1. MgYInSiO6 in R3: r2SCAN+rVV10 ΔH_mix relative to MgY2SiO6 (R-3) and MgIn2SiO6 (R-3) 12.91 meV per atom